Simulation summary

| Compound | Symmetry | System | Theory | Average DOS within approximately ±0.4 eV of the Fermi level [states/eV per atom] |
|---|---|---|---|---|
| Ga<sub>3</sub>Al<sub>5</sub>N<sub>7</sub>As | Cm | neutral vacant N site (site 1 of 7), cell size N<sub>atoms</sub> = 32 | r2SCAN+D4 | 0.094 |